PtTe5 (P2/m), (100) surface, 5.1 Å film by HSE06 → work function 5.21 eV